First-principles data

InMg2SbN4 (Pmn21, No. 31) by PBEsol-1/2 → difference between the minimum direct gap and the fundamental gap in PBEsol-1/2 0.00 eV
α-alumina (R-3c, No. 167) by PBEsol-1/2 → difference between the minimum direct gap and the fundamental gap in PBEsol-1/2 0.00 eV
La2MgTiO6 (P21/c) by PBEsol-1/2 → difference between the minimum direct gap and the fundamental gap in PBEsol-1/2 0.01 eV